DFT results

reaction cyclo[C(CH3)CH(Si)CHCHCH]* → (MeCp)* + Si* on Sc/Si-terminated ScSi(010) (axes c < a < b) by harmonic transition-state theory on RPBE//rev-vdW-DF2 (remark: no saddle, as the path falls straight to the products) → log10(kf/s⁻¹) at 200 °C 10.6, log10(kf/s⁻¹) at 300 °C 10.9, log10(kf/s⁻¹) at 400 °C 11.1, base-10 logarithm of the per-site reverse rate constant in s⁻¹ at 300 °C and unit coverages -1.9
cyclo[C(O)CHCH₂CHCHCHCHCH]_ads → cyclo[C(O)CCH₂CHCHCHCHCH]_ads + H_ads at the rhodium (100) surface by harmonic transition-state theory on RPBE//rev-vdW-DF2 → log10(kf/s⁻¹) at 200 °C 3.2, log10(kf/s⁻¹) at 300 °C 4.9, log10(kf/s⁻¹) at 400 °C 6.2, base-10 logarithm of the per-site reverse rate constant in s⁻¹ at 300 °C and unit coverages 8.3
breakdown of RuH(PF₃)₄ already adsorbed on Al/Ru-terminated RuAl(110) into RuH(PF₃)₃* and PF₃* by harmonic transition-state theory on optB88-vdW//rev-vdW-DF2 (remark: the same calculation in rev-vdW-DF2 missed its lab check on barriers; a lower path, on which other bonds change too, may exist) → log10(kf/s⁻¹) at 200 °C 10.1, log10(kf/s⁻¹) at 300 °C 10.7, log10(kf/s⁻¹) at 400 °C 11.2, base-10 logarithm of the per-site reverse rate constant in s⁻¹ at 300 °C and unit coverages -0.4
H abstraction, Mo((CH₃)₃CN)2(N(CH₃)₂)2(ads) → Mo(CH₃C(CH₂)(CH₃)N)((CH₃)₃CN)(N(CH₃)₂)2(ads) + H(ads), on Mo(321) with 5.4 Si atoms/nm² preadsorbed, 1.67 nm² cell by harmonic transition-state theory on RPBE//rev-vdW-DF2 (remark: may be too fast, as any rise to the separated fragments isn't counted; the reactant is unbound in this method, so this means little) → log10(kf/s⁻¹) at 200 °C 13.0, log10(kf/s⁻¹) at 300 °C 13.1, log10(kf/s⁻¹) at 400 °C 13.1